First-principles data

Crystal, Space group, Case, Theory, Remark, Result
Cr₂O, "P-3m1, trigonal", on the lattice of V2O, hybrid DFT (HSE06), without LO-TO splitting, highest zone-center phonon 428 cm-1
SnPb₃MgS₅, "R3m, rhombohedral", -, DFT (r2SCAN), -, lowest optical phonon at the zone centre (negative if imaginary) 30.90 cm⁻¹
Cu₃SrSi₂, "P6/mmm, hexagonal", -, vdW-DF2, -, density of states within about 0.2 eV of the Fermi level 0.474 states/eV per atom
BaFr₂Cl₄, "I4/mmm, tetragonal", -, DFT-PBEsol, -, lowest optical phonon at the zone centre (negative if imaginary) -38.60 cm⁻¹; mean electronic relative permittivity 2.550; long-wavelength refractive index (mean over directions) 1.597; birefringence (extraordinary less ordinary index) 0.033
CdIn2GeSbAs3, Cm, -, DFT-PBEsol, -, bulk modulus 54 GPa
Sn₂Ge₂STe₃, "R3m, rhombohedral", -, DFT-PBEsol, doubtful: the gap is so narrow that the bands may be inverted, electron effective mass 0.16 m_e
BeCu2Cl4, I-42m, at 4 GPa, HSE03, without LO-TO splitting, highest zone-center phonon 572 cm-1
CaIn2SnO6, R3, at 9 GPa, r2SCAN+SOC, -, volume 12.4 Å³/atom
TaLaBa₂O₆, "R-3, rhombohedral", "+2.4% uniaxial strain along [1-100], other dimensions held", DFT-PBEsol, -, "uniaxial stress, positive in tension 4.651 GPa"
In₂NaKI₄, "P2/m, monoclinic", -, TASK, -, hole mass (harmonic mean over directions) 0.981 m_e
Pb₅CdS₂Se₄, "P1, triclinic", -, MACE-MPA-0 (machine-learned potential), -, lowest optical phonon at the zone centre (negative if imaginary) 30.25 cm⁻¹
AlGa₂AsSb₂, "P3m1, trigonal", +2.25% uniaxial strain along [0001], PET-OMat-S (machine-learned potential), without LO-TO splitting, highest zone-center phonon 308 cm-1
Ga₂S₃, "Imm2, orthorhombic", -, DFT (r2SCAN), -, longest distance from S to its first shell of neighbours 2.322 Å
BiTiS₂, "P-6m2, hexagonal", +1.8% shear strain between [11-20] and [0001], PET-OMat-S (machine-learned potential), -, lowest optical phonon at the zone centre (negative if imaginary) 45.30 cm⁻¹
TiMgF₆, "C2/m, monoclinic", -, DFT-PBEsol, -, volume 14.3 Å³/atom
GeZr2O6, Cm, -, CAM-B3LYP, -, calculated smallest direct gap 7.694 eV